Calculated properties

We ran LDA on r2SCAN+rVV10 geometries on tetragonal (P4mm) PbTiO₃(001) sandwiched between SrO-terminated SrRuO₃(001) electrodes under short-circuit conditions (17 cation planes thick, ending in TiO2, cubic perovskite SrRuO3 strained to fit the film, abrupt single-domain model, with Al in place of all the outermost cations at its top interface, polarized toward the top interface) (remark: the same calculation in HSE06 missed its lab check; carriers spilled into the film in r2SCAN+rVV10, so barriers and fields reflect a pinned band edge, not the interface) and found that its electron barrier (interface that the polarization points away from) is 1.62 eV, its electron barrier (interface that the polarization points toward) is 0.69 eV, its hole barrier (interface that the polarization points away from) is -0.01 eV and its hole barrier (interface that the polarization points toward) is 0.92 eV. We ran HSE06 on an O vacancy (V_O) in monoclinic HfZrO₄ (space group Pc) (ordered alloy, lowest-energy configuration for each charge state) (remark: not checked against measurements) and found that its relaxation volume (charge +2, Fermi level at the valence band top) is 1.1 Å³, its relaxation volume (charge +2, Fermi level at the conduction band bottom) is 4.6 Å³, its slope of the formation energy with tensile biaxial strain in the (001) plane (charge +2, Fermi level at the valence band top) is 18 meV/% and its slope of the formation energy with tensile strain under uniaxial stress along [100] (charge +2, Fermi level at the valence band top) is -15 meV/%. We ran r2SCAN + T-matrix and Boltzmann transport on a B-on-Al substitution (B_Al) in AlAs (charge state q = 0) (remark: this method missed its lab check) and found that its threshold defect concentration (lowering the lattice thermal conductivity at 300 K by 10%) is 8.8e+18 cm⁻³ and its threshold defect concentration (lowering the lattice thermal conductivity at 300 K by 50%) is 1.5e+20 cm⁻³. When B at the Σ5 symmetric tilt grain boundary with [001] tilt axis and (310) GB plane in bcc W (1 solute atom per 0.79 nm²) is calculated with r²SCAN (remark: only its sign was checked against measurements), the Rice-Wang change in the work of separation per solute atom (negative if embrittling) (solute at its most stable site on either fracture surface) is 0.40 eV and the change in the work of separation per area (solute at its most stable site on either fracture surface) is 0.08 J/m². We ran PBEsol on HSE06 geometries on O at an interstitial site (Oᵢ) in beta-Si₃N₄ (charge +1, spin 1/2, about C1 symmetry, nucleus: Si with 4 N at 1.69 to 1.80 Å, 1.8 Å from the atom with the most spin, the higher in isotropic coupling's size of 2 such) and found that its net spin on the atom (in its Voronoi cell) is -0.002 electrons. When the band of the Ge-H stretch of GeH bonded to three Ge (one mode per cell) at the reacting site before the step SiH3CH3(g) → SiH2CH3* + H* (at two bonded surface atoms (bare Ge and bare Ge)) on otherwise hydrogen-terminated Ge(110) surface (1.4 nm² supercell) is calculated with rev-vdW-DF2 (remark: not checked against measurements), the infrared intensity (per cell, field normal to the surface) is 14 km/mol. When CH₃N(CH₂)CH₂CN(CH)CH₃ adsorbed on CoAl(110) exposing both Al and Co atoms is calculated with optB88-vdW//rev-vdW-DF2 (remark: the same calculation in rev-vdW-DF2 missed its lab check), the formation energy (against CH4(g), NH3(g) and H2(g)) is 5.88 eV. We ran r2SCAN with HSE06 band edges on Cl at an interstitial site (Clᵢ) in bixbyite Sc₂O₃ (best-case growth conditions for incorporation, μ_Cl = -1.2 eV with the elemental standard state as zero) (remark: a lower state may be missing; not checked against measurements) and found that its formation energy with Fermi level at valence band top (charge +2) is 2.86 eV, its formation energy with Fermi level at valence band top (charge +1) is 3.47 eV, its formation energy with Fermi level at valence band top (charge 0) is 5.37 eV, its formation energy with Fermi level at valence band top (charge -1) is 7.18 eV and its formation energy with Fermi level in mid gap is 4.34 eV.